{"compound": "Bi2Te3 (bismuth telluride)", "system": "2D slab, bilayer, 0° twist, Te atop Bi", "method": "RPBE+D3", "ionization energy [eV]": 4.27}
{"compound": "CdI2 (cadmium iodide)", "system": "2D slab, bilayer, 0° twist, I atop Cd", "method": "DFT-LDA", "ionization energy [eV]": 6.30}
{"compound": "InTe", "system": "sheet, two layers, parallel, Te over a hollow", "method": "PBEsol+D3", "remark": "doubtful", "ionization energy [eV]": 4.94}
{"compound": "Bi2Se2Te", "system": "sheet, two layers, turned 180°, Se over Te", "method": "HSE06@PBE", "ionization energy [eV]": 5.74}
{"compound": "WSe2 (tungsten diselenide)", "system": "2D slab", "method": "DFT (PBE)", "ionization energy [eV]": 4.99}
{"compound": "BiSbSe3", "system": "2D slab, two monolayers stacked with a 180° twist, selenium above antimony", "method": "rev-vdW-DF2", "ionization energy [eV]": 5.61}
{"compound": "PbI2 (lead iodide)", "system": "2D slab, bilayer, 0° twist, I over deeper-lying I", "method": "DFT-LDA", "ionization energy [eV]": 6.28}
{"compound": "MoS2 (molybdenum disulfide)", "system": "2D slab", "method": "rev-vdW-DF2", "ionization energy [eV]": 6.13}
{"compound": "LaLuGeI2", "system": "2D slab, bilayer, 0° twist, I atop Lu", "method": "PBE+D3(BJ)", "remark": "doubtful", "ionization energy [eV]": 4.34}
{"compound": "ZrSSe", "system": "sheet, two layers, parallel, S over Se", "method": "HSE06@PBE", "remark": "doubtful", "ionization energy [eV]": 6.25}
{"compound": "InGaS2", "system": "sheet, two layers, turned 180°, S over Ga", "method": "HSE06 hybrid DFT", "remark": "doubtful", "ionization energy [eV]": 6.27}
{"compound": "WS2 (tungsten disulfide)", "system": "2D slab, double layer, 180° relative rotation, S facing a hollow of the other layer", "method": "PBE+D3(BJ)", "ionization energy [eV]": 5.26}
{"compound": "GaSe", "system": "sheet, two layers, parallel, Se over a hollow", "method": "PBEsol+D3(BJ)", "ionization energy [eV]": 5.40}
{"compound": "InGaSe2 (indium gallium selenide)", "system": "2D slab", "method": "HSE06 hybrid DFT", "remark": "doubtful", "ionization energy [eV]": 6.36}
{"compound": "InGaTe2 (indium gallium telluride)", "system": "2D slab, parallel bilayer, Te-on-Te stacking", "method": "PBE+D3(BJ)", "remark": "doubtful", "ionization energy [eV]": 5.19}
{"compound": "WTe2 (tungsten ditelluride)", "system": "2D slab, double layer, 180° relative rotation, Te facing a hollow of the other layer", "method": "SCAN", "ionization energy [eV]": 4.79}
{"compound": "BiSbSeTe2", "system": "2D slab", "method": "HSE06 hybrid DFT", "remark": "doubtful", "ionization energy [eV]": 5.37}
{"compound": "InS", "system": "sheet, two layers, turned 180°, S over a hollow", "method": "PBE+D3(BJ)", "ionization energy [eV]": 6.07}
{"compound": "InSe", "system": "sheet, two layers, parallel, Se over a hollow", "method": "PBE+D3", "ionization energy [eV]": 5.64}
{"compound": "BiSbSTe2", "system": "sheet, two layers, parallel, Te over Sb", "method": "DFT-LDA", "remark": "doubtful", "ionization energy [eV]": 6.23}
{"compound": "MoTe2 (molybdenum ditelluride)", "system": "2D slab, double layer, 180° relative rotation, Te facing a hollow of the other layer", "method": "DFT-LDA", "ionization energy [eV]": 5.10}
{"compound": "GeBiSbTe4", "system": "2D slab, parallel bilayer, Te-on-Te stacking", "method": "DFT-LDA", "remark": "doubtful", "ionization energy [eV]": 5.44}
{"compound": "WSeTe", "system": "2D slab", "method": "HSE06 hybrid DFT", "remark": "doubtful", "ionization energy [eV]": 4.93}
{"compound": "SnS2 (tin disulfide)", "system": "2D slab, bilayer, 0° twist, S over deeper-lying S", "method": "PBEsol+D3", "ionization energy [eV]": 6.79}
{"compound": "ScSbSe2Te", "system": "2D slab, bilayer, 0° twist, Te atop Sb", "method": "r2SCAN meta-GGA", "remark": "doubtful: the smearing may have much effect on the result", "ionization energy [eV]": 3.83}
{"compound": "CdBr2 (cadmium bromide)", "system": "2D slab", "method": "HSEsol", "ionization energy [eV]": 8.09}
{"compound": "MoSe2 (molybdenum diselenide)", "system": "2D slab, bilayer, 180° twist, Se on top of Se", "method": "DFT-LDA", "ionization energy [eV]": 5.57}
{"compound": "ScBiSe2Te", "system": "2D slab, bilayer, twist angle 180°, Te above subsurface Se", "method": "MS2", "remark": "doubtful", "ionization energy [eV]": 3.90}
{"compound": "SnSe2 (tin diselenide)", "system": "2D slab, bilayer, 180° twist, Se on top of Se", "method": "r2SCAN meta-GGA", "ionization energy [eV]": 6.31}
{"compound": "SnSb2Te4", "system": "2D slab, bilayer, 180° twist, Te on top of Te", "method": "HSE06@PBE", "ionization energy [eV]": 4.87}
{"compound": "WSTe", "system": "2D slab, double layer, 180° relative rotation, S facing a hollow of the other layer", "method": "DFT-LDA", "remark": "doubtful", "ionization energy [eV]": 3.53}
{"compound": "Ga2TeSe", "system": "2D slab, bilayer, 0° twist, Te atop Ga", "method": "DFT-LDA", "remark": "doubtful", "ionization energy [eV]": 5.50}